Task: estimate the r2SCAN result for Sc2IrZn (space group No. 123).
Answer: average QTAIM atomic volume of Sc 10.7 Å³, average QTAIM atomic volume of Ir 26.1 Å³ and average QTAIM atomic volume of Zn 22.4 Å³

Task: estimate the r2SCAN+rVV10 result for RbReO2F4 (space group P-421m).
Answer: average QTAIM atomic volume of Rb 26.8 Å³, average QTAIM atomic volume of Re 8.8 Å³, average QTAIM atomic volume of O 18.7 Å³ and average QTAIM atomic volume of F 16.3 Å³

Q: What does r2SCAN+rVV10 give for OsI2F6 (space group P-1)?
A: The average QTAIM atomic volume of Os is 10.4 Å³, the average QTAIM atomic volume of I is 35.0 Å³ and the average QTAIM atomic volume of F is 15.1 Å³.

Task: estimate the r2SCAN result for PbVOF5 (space group No. 57).
Answer: average QTAIM atomic volume of Pb 20.9 Å³, average QTAIM atomic volume of V 6.2 Å³, average QTAIM atomic volume of O 16.4 Å³ and average QTAIM atomic volume of F 13.6 Å³

Q: What does r2SCAN+U+rVV10 give for HgWCl6 (space group No. 12)?
A: The average QTAIM atomic volume of Hg is 22.5 Å³, the average QTAIM atomic volume of W is 12.6 Å³ and the average QTAIM atomic volume of Cl is 28.9 Å³.

Task: estimate the r2SCAN result for Rh2SnSi (space group No. 14).
Answer: average QTAIM atomic volume of Rh 17.7 Å³, average QTAIM atomic volume of Sn 17.8 Å³ and average QTAIM atomic volume of Si 11.0 Å³

Task: estimate the r2SCAN+rVV10 result for C10H12ClN3O (space group No. 2).
Answer: average QTAIM atomic volume of C 9.0 Å³, average QTAIM atomic volume of H 5.5 Å³, average QTAIM atomic volume of O 17.0 Å³, average QTAIM atomic volume of N 13.3 Å³ and average QTAIM atomic volume of Cl 34.3 Å³

Task: estimate the r2SCAN+U+rVV10 result for FeNpBr6 (space group No. 162).
Answer: average QTAIM atomic volume of Fe 11.5 Å³, average QTAIM atomic volume of Np 19.4 Å³ and average QTAIM atomic volume of Br 36.8 Å³

Task: estimate the r2SCAN result for CoNi5Pd2 (space group No. 71).
Answer: average QTAIM atomic volume of Co 10.4 Å³, average QTAIM atomic volume of Ni 11.0 Å³ and average QTAIM atomic volume of Pd 15.0 Å³

Q: What does r2SCAN give for Sr2PtAu3Zn4 (space group No. 115)?
A: The average QTAIM atomic volume of Sr is 18.9 Å³, the average QTAIM atomic volume of Pt is 25.7 Å³, the average QTAIM atomic volume of Au is 27.7 Å³ and the average QTAIM atomic volume of Zn is 15.4 Å³.

Q: What does r2SCAN+U give for Li2AgNiCl6 (space group P1)?
A: The average QTAIM atomic volume of Li is 3.7 Å³, the average QTAIM atomic volume of Ag is 17.0 Å³, the average QTAIM atomic volume of Ni is 10.2 Å³ and the average QTAIM atomic volume of Cl is 27.6 Å³.

Task: estimate the r2SCAN result for La4Ga2O9 (space group No. 14).
Answer: average QTAIM atomic volume of La 19.4 Å³, average QTAIM atomic volume of Ga 9.8 Å³ and average QTAIM atomic volume of O 16.4 Å³